Relaxed structures from a DFT study of an ordered monolayer of the carboxylic acid C13H26O2 (R-COOH → RCOO* + ½ H2, R = dodecyl) on bare β-Mo2N(001)

They can include metastable forms, forms that only their symmetry keeps from distorting, and reference structures, such as a clean host or a free molecule. Many lattices were held, and may come from another functional. Learned potentials proposed many of the starting structures, and made any amorphous part.

A slab (13 C, 25 H, 8 Mo, 4 N and 2 O atoms), relaxed in rev-vdW-DF2 with the first 6 atoms held:
52
Lattice="3.0036 -3.0036 0 3.0036 3.0036 0 0 0 42" pbc="T T F"
Mo 3.004 0 1
N 1.502 -1.502 1.11
Mo 0 0 1.221
Mo 1.502 1.502 2.975
N 3.004 0 3.085
Mo 1.502 -1.502 3.196
N 1.506 1.502 5.038
Mo 3.009 -2.996 5.14
Mo 3.003 0.016 5.32
Mo 4.482 1.456 7.007
Mo 4.469 -1.404 7.118
N 0.059 0.013 7.227
O 4.281 1.209 9.091
O 4.222 -1.059 9.185
C 4.078 0.102 9.704
H 2.386 0.329 10.845
C 3.466 0.229 11.074
H 3.777 1.2 11.493
H 3.378 -1.862 11.624
C 3.668 -0.897 12.082
H 4.736 -0.981 12.346
H 1.778 -0.569 13.077
C 2.848 -0.639 13.347
H 3.119 0.357 13.752
H 2.746 -2.682 14.064
C 3.022 -1.681 14.452
H 4.09 -1.746 14.731
H 4.125 1.69 15.417
C 2.19 -1.372 15.697
H 2.46 -0.363 16.069
H 5.096 -0.391 16.463
C 5.364 0.62 16.83
H 3.428 -2.438 17.114
H 3.458 0.993 17.782
C 4.526 0.947 18.066
H 1.785 -1.041 18.423
H 4.447 -1.067 18.855
C 4.701 -0.049 19.212
H 5.768 -0.088 19.502
H 2.787 0.31 20.152
C 3.854 0.279 20.441
H 4.101 1.302 20.79
H 3.792 -1.726 21.252
C 4.035 -0.702 21.599
H 5.101 -0.728 21.893
H 2.115 -0.343 22.515
C 3.177 -0.367 22.818
H 3.417 0.659 23.156
H 3.097 -2.37 23.687
C 3.349 -1.338 23.986
H 4.388 -1.344 24.353
H 2.696 -1.067 24.831

A slab (13 C, 25 H, 8 Mo, 4 N and 2 O atoms), relaxed in rev-vdW-DF2 with the first 6 atoms held:
52
Lattice="3.0036 -3.0036 0 3.0036 3.0036 0 0 0 42" pbc="T T F"
Mo 3.004 0 1
N 1.502 -1.502 1.11
Mo 0 0 1.221
Mo 1.502 1.502 2.975
N 3.004 0 3.085
Mo 1.502 -1.502 3.196
N 4.503 -1.501 5.035
Mo 2.998 2.996 5.144
Mo 3.006 -0.015 5.324
Mo 1.53 -1.456 7.021
Mo 1.532 1.407 7.115
N 5.95 -0.016 7.23
O 1.757 -1.194 9.135
O 1.767 1.076 9.156
C 1.949 -0.07 9.709
H 3.676 0.031 10.811
C 2.599 -0.02 11.066
H 2.349 0.954 11.517
H 2.6 -2.124 11.582
C 2.364 -1.154 12.057
H 1.298 -1.19 12.343
H 4.288 -0.975 13.026
C 3.22 -0.95 13.31
H 3.043 0.072 13.7
H 0.115 0.021 14.059
C 2.972 -1.952 14.436
H 1.914 -1.891 14.754
H 1.932 1.179 15.334
C 3.878 -1.722 15.646
H 3.768 -0.674 15.988
H 3.691 2.296 16.48
C 0.603 0.343 16.821
H 2.559 -2.534 17.154
H 2.589 0.418 17.674
C 1.542 0.565 18.006
H 4.478 -1.383 18.33
H 4.325 1.6 18.879
C 1.262 -0.346 19.201
H 0.218 -0.192 19.539
H 3.255 -0.281 20.036
C 2.213 -0.119 20.375
H 2.159 0.942 20.685
H 5.004 0.931 21.282
C 1.936 -1.01 21.585
H 0.893 -0.855 21.922
H 3.929 -0.902 22.404
C 2.889 -0.757 22.753
H 2.818 0.305 23.051
H 2.727 -2.712 23.716
C 2.636 -1.643 23.972
H 1.623 -1.484 24.378
H 3.356 -1.428 24.777

A slab (13 C, 25 H, 8 Mo, 4 N and 2 O atoms), relaxed in rev-vdW-DF2 with the first 6 atoms held:
52
Lattice="3.0036 -3.0036 0 3.0036 3.0036 0 0 0 42" pbc="T T F"
Mo 3.004 0 1
N 1.502 -1.502 1.11
Mo 0 0 1.221
Mo 1.502 1.502 2.975
N 3.004 0 3.085
Mo 1.502 -1.502 3.196
N 4.507 -1.497 5.039
Mo 3.011 -2.994 5.144
Mo 3.015 -0.004 5.318
Mo 4.452 1.475 7.012
Mo 1.604 1.474 7.121
N 3.023 -2.931 7.227
O 4.208 1.435 9.1
O 1.938 1.446 9.205
C 3.099 1.629 9.717
H 0.325 0.32 10.845
C 3.225 2.246 11.083
H 1.194 -1.066 11.503
H 4.139 -0.664 11.632
C 2.099 2.052 12.092
H 2.014 0.985 12.363
H 2.419 -2.058 13.075
C 5.358 -0.123 13.352
H 3.352 2.619 13.76
H 3.313 -0.034 14.061
C 4.315 -0.294 14.456
H 4.261 -1.359 14.749
H 1.649 -1.379 15.395
C 4.611 0.559 15.69
H 5.624 0.312 16.066
H 2.586 0.631 16.451
C 3.601 0.39 16.824
H 3.566 -0.673 17.129
H 0.93 -0.683 17.74
C 3.908 1.258 18.045
H 4.929 1.024 18.408
H 1.894 1.317 18.833
C 2.916 1.085 19.194
H 2.894 0.023 19.501
H 0.244 0.017 20.101
C 3.232 1.957 20.408
H 4.258 1.73 20.76
H 4.231 -0.993 21.22
C 2.254 1.782 21.569
H 2.238 0.719 21.876
H 2.592 -2.291 22.465
C 5.584 -0.347 22.779
H 0.606 -0.571 23.119
H 3.58 -0.285 23.644
C 4.614 -0.52 23.947
H 1.619 1.448 24.324
H 4.875 0.145 24.787

A slab (8 Mo and 4 N atoms), relaxed in rev-vdW-DF2 with the first 6 atoms held:
12
Lattice="3.0036 -3.0036 0 3.0036 3.0036 0 0 0 42" pbc="T T F"
Mo 3.004 0 1
N 1.502 -1.502 1.11
Mo 0 0 1.221
Mo 1.502 1.502 2.975
N 3.004 0 3.085
Mo 1.502 -1.502 3.196
N 1.503 1.502 5.092
Mo 0.002 -0.001 5.192
Mo 3.004 0 5.315
Mo 1.504 -1.502 7.008
Mo 1.501 1.5 7.091
N 3.003 3.001 7.372

A slab (26 C, 50 H, 24 Mo, 12 N and 4 O atoms), relaxed in rev-vdW-DF2 with the first 18 atoms held:
116
Lattice="-3.0036 9.0108 0 -6.0072 0 0 0 0 42" pbc="T T F"
Mo -3.004 0 1
Mo -6.007 3.004 1
Mo -3.004 6.007 1
N -1.502 1.502 1.11
N -4.505 4.505 1.11
N -7.509 7.509 1.11
Mo 0 0 1.221
Mo -3.004 3.004 1.221
Mo -6.007 6.007 1.221
Mo -4.505 1.502 2.975
Mo -1.502 4.505 2.975
Mo -4.505 7.509 2.975
N -3.004 0 3.085
N -6.007 3.004 3.085
N -3.004 6.007 3.085
Mo -1.502 1.502 3.196
Mo -4.505 4.505 3.196
Mo -7.509 7.509 3.196
N -4.506 1.5 5.046
N -4.504 7.515 5.041
N -7.508 4.507 5.084
Mo -3.004 9.001 5.115
Mo -3.034 2.991 5.187
Mo -5.988 6.022 5.184
Mo -5.999 2.984 5.316
Mo -3.014 6.001 5.318
Mo -6.002 9.001 5.326
Mo -1.472 1.521 6.969
Mo -4.489 4.539 7.042
Mo -7.501 7.568 7.022
Mo -4.435 1.467 7.132
Mo -1.484 4.441 7.065
Mo -4.514 7.405 7.129
N -0.052 0.015 7.205
N -2.992 2.994 7.341
N -6.08 5.978 7.301
O -4.298 4.815 9.134
O -7.351 7.841 9.127
O -4.287 1.102 9.195
O -4.246 7.084 9.193
C -4.146 5.93 9.741
C -7.312 8.958 9.752
H -1.797 5.063 10.572
H -5.083 8.515 11.129
H -2.907 3.845 11.216
C -3.718 5.857 11.186
C -7.209 8.922 11.255
C -2.546 4.878 11.368
H -3.436 6.869 11.507
H -2.461 1.181 11.557
H -7.554 7.934 11.596
C -2.757 0.13 11.737
H -4.869 0.684 11.68
H -4.578 5.54 11.806
H -6.119 3.925 12.102
C -1.871 5.028 12.729
H -7.437 6.042 12.8
C -6.783 3.991 12.987
H -3.532 8.24 13.046
H -1.238 2.989 13.089
C -5.617 8.776 13.217
H -6.016 7.753 13.364
H -2.627 4.975 13.537
H -0.79 0.832 13.729
H -4.204 3.159 13.684
C -4.181 8.806 13.738
H -3.254 0.426 13.833
H -5.483 5.307 14.101
C -5.956 4.313 14.232
C -4.871 3.286 14.56
H -5.339 2.297 14.731
H -8.05 7.433 14.871
H -6.632 4.418 15.104
C -4.041 8.211 15.14
H -4.523 7.214 15.157
H -2.297 2.488 15.312
H -5.094 0.043 15.57
H -3.566 4.66 15.605
C -8.597 8.066 15.596
C -4.046 3.677 15.786
H -4.602 8.828 15.866
C -2.974 2.658 16.173
H -3.453 1.681 16.379
H -4.728 3.832 16.646
H -6.497 6.592 16.714
H -6.442 1.842 16.958
H -2.976 6.494 17.033
C -8.457 7.467 16.995
H -1.658 4.056 17.168
C -2.153 3.089 17.389
C -7.004 7.273 17.427
H -6.465 8.237 17.354
H -2.967 8.117 17.724
C -1.098 2.068 17.816
H -1.595 1.113 18.077
H -2.836 3.286 18.239
H -4.949 5.763 18.543
H -4.53 1.264 18.596
H -5.761 3.489 18.728
C -6.865 6.72 18.845
H -7.441 5.779 18.928
C -6.257 2.538 18.998
H -4.838 7.402 19.19
C -5.42 6.462 19.264
C -5.204 1.518 19.432
H -7.333 7.425 19.559
H -5.677 0.581 19.771
H -6.921 2.774 19.851
H -4.585 1.899 20.259
H -3.424 4.812 20.36
C -5.291 5.894 20.677
H -5.919 4.988 20.76
H -3.206 6.451 21.009
C -3.849 5.557 21.055
H -5.709 6.619 21.399
H -3.779 5.145 22.073

A slab (26 C, 50 H, 24 Mo, 12 N and 4 O atoms), relaxed in rev-vdW-DF2 with the first 18 atoms held:
116
Lattice="-3.0036 9.0108 0 -6.0072 0 0 0 0 42" pbc="T T F"
Mo -3.004 0 1
Mo -6.007 3.004 1
Mo -3.004 6.007 1
N -1.502 1.502 1.11
N -4.505 4.505 1.11
N -7.509 7.509 1.11
Mo 0 0 1.221
Mo -3.004 3.004 1.221
Mo -6.007 6.007 1.221
Mo -4.505 1.502 2.975
Mo -1.502 4.505 2.975
Mo -4.505 7.509 2.975
N -3.004 0 3.085
N -6.007 3.004 3.085
N -3.004 6.007 3.085
Mo -1.502 1.502 3.196
Mo -4.505 4.505 3.196
Mo -7.509 7.509 3.196
N -4.509 7.509 5.034
N -4.501 1.506 5.077
N -1.515 4.514 5.068
Mo -6.007 6.018 5.125
Mo -3.024 8.983 5.138
Mo -2.988 2.991 5.218
Mo -6.024 3.009 5.305
Mo -3.009 6.002 5.317
Mo -6.037 9.002 5.311
Mo -1.415 1.545 7.008
Mo -4.476 4.53 6.951
Mo -7.459 7.524 7.016
Mo -4.621 1.531 7.09
Mo -1.55 4.428 7.138
Mo -4.588 7.511 7.117
N -6.028 5.93 7.214
N -3.027 8.931 7.229
N -3.067 2.942 7.371
O -6.227 1.966 8.879
O -7.222 7.768 9.105
O -6.932 4.09 9.202
O -4.955 7.774 9.177
C -6.151 3.12 9.468
C -6.109 7.914 9.718
H -4.082 3.075 9.85
H -4.843 5.445 10.279
C -5.001 3.299 10.433
H -2.377 1.337 10.753
H -1.142 0.141 11.143
C -4.879 4.676 11.072
H -5.062 2.498 11.192
C -6.155 8.364 11.159
H -2.731 4.63 11.315
C -2.153 0.486 11.425
H -7.191 8.667 11.386
H -5.784 4.888 11.673
H -5.915 7.499 11.805
C -3.628 4.786 11.946
H -3.459 6.94 11.902
H -1.198 2.858 12.474
H -3.631 3.974 12.7
C -3.522 6.134 12.659
C -2.159 0.961 12.877
H -6.093 1.539 12.882
H -7.4 6.101 13.044
H -3.149 1.392 13.132
C -1.063 1.991 13.149
H -4.453 6.312 13.235
H -2.018 0.094 13.55
C -2.333 6.234 13.614
H -8.248 8.399 13.656
H -5.948 4.323 14.174
H -2.374 5.399 14.34
C -8.292 7.558 14.377
C -0.997 2.478 14.594
H -4.896 2.952 14.558
C -5.847 3.446 14.843
H -6.168 7.537 14.789
H -1.954 2.967 14.865
H -3.232 7.688 14.938
H -0.894 1.607 15.27
C -7.117 7.661 15.348
H -4.049 0.815 15.406
H -4.679 5.758 15.894
H -7.16 6.819 16.065
C -7.079 8.98 16.121
C -5.75 3.918 16.292
H -3.636 4.373 16.253
C -4.582 4.87 16.549
H -4.951 8.974 16.5
H -6.698 4.416 16.578
H -5.018 0.083 16.693
H -5.655 3.038 16.957
C -2.888 0.075 17.076
H -2.815 2.238 17.151
H -3.412 7.163 17.629
H -5.916 8.236 17.785
C -2.845 1.387 17.86
C -4.481 5.319 18.006
H -2.367 5.777 17.968
H -0.719 1.352 18.235
H -5.428 5.812 18.302
C -3.313 6.268 18.273
H -3.785 1.502 18.436
H -4.386 4.428 18.657
C -1.654 1.482 18.814
H -1.543 3.66 18.89
H -8.107 8.552 19.378
H -1.691 0.637 19.526
C -1.603 2.803 19.582
C -3.204 6.704 19.734
H -7.076 7.147 19.737
H -4.145 7.202 20.034
C -8.03 7.639 19.991
H -2.507 2.935 20.2
H -6.736 2.852 20.251
H -3.115 5.807 20.375
H -7.975 7.948 21.047

A slab (26 C, 50 H, 24 Mo, 12 N and 4 O atoms), relaxed in rev-vdW-DF2 with the first 18 atoms held:
116
Lattice="-3.0036 9.0108 0 -6.0072 0 0 0 0 42" pbc="T T F"
Mo -3.004 0 1
Mo -6.007 3.004 1
Mo -3.004 6.007 1
N -1.502 1.502 1.11
N -4.505 4.505 1.11
N -7.509 7.509 1.11
Mo 0 0 1.221
Mo -3.004 3.004 1.221
Mo -6.007 6.007 1.221
Mo -4.505 1.502 2.975
Mo -1.502 4.505 2.975
Mo -4.505 7.509 2.975
N -3.004 0 3.085
N -6.007 3.004 3.085
N -3.004 6.007 3.085
Mo -1.502 1.502 3.196
Mo -4.505 4.505 3.196
Mo -7.509 7.509 3.196
N -4.508 1.5 5.047
N -4.505 7.514 5.039
N -1.502 4.505 5.083
Mo -3.005 9.001 5.118
Mo -3.035 2.99 5.189
Mo -5.991 6.022 5.181
Mo -6.003 2.981 5.316
Mo -3.014 6.001 5.317
Mo -6.002 9.001 5.325
Mo -1.47 1.522 6.969
Mo -4.49 4.538 7.036
Mo -7.499 7.567 7.021
Mo -4.433 1.465 7.133
Mo -1.488 4.444 7.065
Mo -4.512 7.408 7.127
N -0.052 0.013 7.208
N -2.992 2.994 7.342
N -6.079 5.977 7.297
O -4.288 4.812 9.122
O -7.349 7.835 9.125
O -4.28 1.095 9.195
O -4.246 7.082 9.188
C -4.138 5.926 9.732
C -7.304 8.951 9.751
H -1.768 5.092 10.545
H -5.067 8.515 11.119
H -2.865 3.846 11.16
C -3.701 5.847 11.173
C -2.516 4.879 11.334
C -7.194 8.911 11.253
H -3.43 6.86 11.502
H -2.452 1.176 11.56
H -7.534 7.92 11.591
C -2.742 0.123 11.733
H -4.856 0.668 11.684
H -4.551 5.511 11.795
H -6.092 3.916 12.059
C -1.847 5.01 12.7
H -7.419 6.024 12.791
C -6.755 3.974 12.946
H -1.205 2.971 13.043
H -3.51 8.231 13.041
C -5.598 8.758 13.209
H -5.99 7.731 13.349
H -2.606 4.937 13.503
H -4.182 3.124 13.647
H -0.776 0.821 13.727
C -4.162 8.793 13.733
H -3.238 0.399 13.831
H -5.45 5.286 14.06
C -5.927 4.294 14.191
C -4.848 3.264 14.524
H -5.32 2.279 14.706
H -8.029 7.419 14.874
H -6.604 4.404 15.062
H -4.503 7.196 15.147
C -4.023 8.195 15.134
H -2.27 2.471 15.274
H -5.078 0.029 15.575
H -3.539 4.645 15.554
C -8.581 8.051 15.598
C -4.018 3.663 15.745
H -4.589 8.808 15.86
C -2.943 2.649 16.136
H -3.421 1.673 16.354
H -4.696 3.825 16.606
H -6.492 6.566 16.736
H -6.402 1.849 16.927
H -2.973 6.48 17.031
C -8.45 7.452 16.997
H -1.626 4.06 17.112
C -2.118 3.095 17.344
C -7.002 7.251 17.443
H -6.456 8.213 17.373
H -2.964 8.103 17.724
C -1.06 2.082 17.783
H -1.554 1.128 18.053
H -2.799 3.301 18.194
H -4.487 1.296 18.58
H -4.963 5.734 18.585
H -5.73 3.517 18.683
H -7.46 5.763 18.943
C -6.878 6.702 18.864
C -6.222 2.567 18.961
H -4.85 7.375 19.227
C -5.437 6.438 19.298
C -5.168 1.556 19.41
H -7.35 7.41 19.572
H -5.638 0.62 19.756
H -6.889 2.81 19.81
H -4.555 1.948 20.237
H -3.473 4.764 20.419
C -5.325 5.876 20.716
H -5.966 4.979 20.8
C -3.891 5.52 21.106
H -3.234 6.403 21.059
H -5.737 6.611 21.431
H -3.836 5.113 22.128

A slab (24 Mo and 12 N atoms), relaxed in rev-vdW-DF2 with the first 18 atoms held:
36
Lattice="-3.0036 9.0108 0 -6.0072 0 0 0 0 42" pbc="T T F"
Mo -3.004 0 1
Mo -6.007 3.004 1
Mo -3.004 6.007 1
N -1.502 1.502 1.11
N -4.505 4.505 1.11
N -7.509 7.509 1.11
Mo 0 0 1.221
Mo -3.004 3.004 1.221
Mo -6.007 6.007 1.221
Mo -4.505 1.502 2.975
Mo -1.502 4.505 2.975
Mo -4.505 7.509 2.975
N -3.004 0 3.085
N -6.007 3.004 3.085
N -3.004 6.007 3.085
Mo -1.502 1.502 3.196
Mo -4.505 4.505 3.196
Mo -7.509 7.509 3.196
N -4.505 1.502 5.095
N -1.502 4.505 5.095
N -4.506 7.509 5.095
Mo 0 0 5.197
Mo -3.004 3.004 5.198
Mo -6.008 6.007 5.197
Mo -3.003 0.001 5.318
Mo -6.007 3.004 5.318
Mo -3.004 6.007 5.318
Mo -1.502 1.502 7.005
Mo -4.505 4.505 7.004
Mo -7.509 7.509 7.003
Mo -4.506 1.503 7.095
Mo -1.502 4.505 7.095
Mo -4.505 7.509 7.095
N 0 0.001 7.383
N -3.004 3.004 7.388
N -6.007 6.007 7.383
